Formula	Space group	System	Method	E_strain [meV atom⁻¹]	Average of the two in-plane principal stresses (tension taken as positive) [GPa]
Ga3Sb2As	P3m1, No. 156	biaxially strained by -1.5% in the (0001) plane	MACE-MPA-0 (machine-learned potential)	4.398	-1.720
HfZr2Cr	Pmmm	-3% biaxial strain in the (010) plane, other dimensions held	MACE-MPA-0 (machine-learned potential)	24.15	-6.309